Calculated properties

orthorhombic ZrSn2 (Fddd) by r2SCAN meta-GGA => net magnetization 0.00 μB per atom
ZrSiO3 (R-3) by r2SCAN+U+rVV10 => net magnetization 0.00 μB per atom
In3AsSe6 (P-1) by r2SCAN+rVV10 => net magnetization 0.00 μB per atom
triclinic Ba8Sr7Bi8PtIn8O48 (P1) by B3LYP => net magnetization 0.00 μB per atom